Compound	Space group	System	Method	Remark	Result
molybdenum disilicide	I4/mmm	silicon-site vanadium	r2SCAN meta-GGA	not checked against measurements	relative formation energy of V (most stable site = 0) under extreme Mo-rich conditions, at which a native defect forms at no energy cost 0.00 eV; relative formation energy of V (most stable site = 0) under extreme Si-rich conditions, at which a native defect forms at no energy cost 6.99 eV; formation energy relative to the most stable V site, at the midpoint of the chemical potential range 2.57 eV
titanium disilicide	Fddd	titanium-site vanadium, lattice parameters ordered a < b < c	r2SCAN meta-GGA	not checked against measurements	relative formation energy of V (most stable site = 0) under extreme Ti-rich conditions, at which a native defect forms at no energy cost 0.00 eV; relative formation energy of V (most stable site = 0) under extreme Si-rich conditions, at which a native defect forms at no energy cost 0.00 eV; formation energy relative to the most stable V site, at the midpoint of the chemical potential range 0.00 eV